DFT (PBEsol) predicts that InAlPSb in P3m1 has a B_0 of 56 GPa.